Computed values

Al3Ti in Cmmm, neutral aluminum vacancy defect (next to 10 Al and 2 Ti), 36-atom cell, Ti-rich | PBEsol | formation energy 0.4 eV
hexagonal close-packed Al, substitutional bismuth impurity, 1 in 48 | r2SCAN | substitution energy 2.0 eV
Si2C in Fd-3m, (001) surface, 4.0 Å film | r2SCAN | surface energy 0.7 J/m2
Ga2Zr3 in P4/mbm, (100) surface plane, 14.5 Å film | PBEsol | work function 3.7 eV
SnCs2F6 in P-3m1, (11-20) surface plane, 12.6 Å film | HSE06@PBE | electron affinity 2.3 eV
In6PSb5 in P-3m1, (10-10) surface plane, 3.7 Å film | r2SCAN | calculated band gap 0.0 eV
InAlAsSb in P3m1 | WC | calculated gap between filled and empty levels 0.000 eV
BiNa6SbO8 in P2 | PBE | shear modulus (Hill average) 40.61 GPa | Young's modulus (Hill average) 100.2 GPa | highest zone-centre vibration of the computed cell 605.5 cm⁻¹ | energy of mixing from Na3BiO4 and Na3SbO4 in the P2/c structure 0.706 meV/atom | Poisson's ratio (Hill average) 0.233 | longitudinal speed of sound in a polycrystal 4.991 km/s
SiGe in C2/m, neutral antisite germanium on the silicon sublattice (site 3 of 3), 36-atom cell, Ge-rich | PET-OMAD-S (machine-learned potential) | formation energy 0.0 eV
α-PbO2-type SnO2, (001) surface plane, 13.1 Å film | PBEsol | electron affinity 6.8 eV [measured: SnO2 (P42/mnm): electron affinity 4.8 eV]
BaSi in Cmcm, (001) surface, 6.1 Å film | PBEsol | density of states within about 0.2 eV of the Fermi level 1.098 states/eV per atom
MoWSe2S2 in P3m1, neutral selenium vacancy defect (site 3 of 4), 36-atom cell | r2SCAN+rVV10 | mean outward shift of the defect site's first shell of neighbours -0.036 Å | largest shift of a host atom 0.037 Å
Ga2SbAs in Pmm2, sulfur-for-arsenic substitution (site 2 of 2), 1 in 6 | SevenNet-l3i5 (machine-learned potential) | substitution energy -0.1 eV
SnMnO3 in R32 | SevenNet-l3i5 (machine-learned potential) (remark: not the ground state) | shear modulus (Hill average) 47.84 GPa | Young's modulus (Hill average) 129.1 GPa | elastic constant C11 217.9 GPa | elastic constant C12 127.9 GPa | elastic constant C13 97.14 GPa | elastic constant C33 209.3 GPa
melilite-type ZnBa2Ge2O7, neutral oxygen vacancy defect (next to 1 Ge), 24-atom cell | r2SCAN | mean outward shift of the defect site's first shell of neighbours -0.102 Å | largest shift of a host atom 0.140 Å
YSc3AlN5 in R3m, neutral N interstitial, 30-atom cell | PBE (remark: doubtful: the moment doesn't fit the electron count, so bands are partly filled on this k-mesh) | net spin moment of the cell 0.680 μB | largest spin moment on one atom 0.193 μB
Ga4Te3S in P3m1, neutral antisite sulfur on the tellurium sublattice (site 2 of 3), 32-atom cell | PBE+D3(BJ) | mean outward shift of the defect site's first shell of neighbours -0.098 Å | largest shift of a host atom 0.100 Å
NiCo2S4 in I41/amd, neutral Ni-on-S antisite, 28-atom cell, from the pure elements | LDA (remark: doubtful: it includes the strain energy of another functional's geometry) | formation energy 4.2 eV
matlockite-type BaFI in P4/nmm, (100) surface plane, 9.2 Å film | PBEsol | ionization potential 5.2 eV
YBi3O4Cl4, sheet | PBEsol | mean distance to the nearest neighbour 2.516 Å | height between the outermost atoms 5.273 Å | lattice constant a 5.397 Å | mean distance from Bi to its 4 nearest neighbours 2.290 Å | mean distance from Y to its 4 nearest neighbours 2.237 Å
β-tin Si in I41/amd, (001) surface, 22.4 Å film | revPBE | work function 4.2 eV [measured: Si (Fd-3m): work function 4.85 eV (single crystal, (001) face, 2x1 reconstructed clean surface)]
MgZn5S3Te3 in P31m | r2SCAN+rVV10+SOC (remark: doubtful: it includes the strain energy of another functional's geometry) | energy of mixing from Mg2STe and Zn2STe in the P3m1 structure 37.78 meV/atom
In2RbCsTe4 in C2, selenium-for-tellurium substitution (site 2 of 2), 1 in 16 | r2SCAN+D3(BJ)-ATM (remark: doubtful: it includes the strain energy of another functional's geometry) | substitution energy -0.4 eV
CoNi3Si8 in Pm-3m, Al substituting for Si, 1 in 16 | PET-OMAD-S (machine-learned potential) | substitution energy -0.3 eV
Zr2S2SeTe in Pm | PBE+D3(BJ) | volume 24 Å³/atom
Si3Ge2Sn in P3m1, neutral interstitial tin, under +1% of biaxial strain in the (0001) plane (on the ordered crystal's own axes), 24-atom cell, from the pure elements | PBEsol | formation energy 2.9 eV
Mg3Zn2O5 in R-3m, neutral Zn vacancy, 40-atom cell, from the pure elements | PBE (remark: doubtful: it includes the strain energy of another functional's geometry) | formation energy 5.0 eV
MoTiS3Se in P3m1, neutral hydrogen interstitial, 24-atom cell | LDA (remark: doubtful: the average over energy may be far from the value at the Fermi level itself, and can even change the other way) | density of states within about 0.4 eV of the Fermi level 0.249 states/eV per atom
MoZrHf2C4 in C2/m | PET-OMat-S (machine-learned potential) | bulk modulus 251 GPa
TiSeTe, sheet | PBE (remark: doubtful) | electron affinity 5.1 eV
rock salt SrS, (110) surface plane, 10.7 Å film | PBE0@PBE | calculated band gap 3.6 eV [measured: bulk SrS (face-centred cubic, Fm-3m): band gap 4.3 eV]
TiSiO4 in Cmmm, (100) surface, 15.6 Å film | PBE | ionization potential 7.5 eV